[GGA-PBEsol] monoclinic In2AlGaS2TeSe [Pm, no. 6]: mass density = 5.065 g/cm³, mean nearest-neighbour (NN) spacing = 2.436 Å, unit cell dimension a = 4.709 Å, lattice constant b = 3.967 Å, lattice constant c = 10.48 Å, ∠(a, c) of the conventional cell = 90.58 °
[r²SCAN] hexagonal zirconium tantalum niobium nitride (ZrTaNb4N6) [P-6m2, no. 187]: electrical resistivity at 300 K = 32 μΩ cm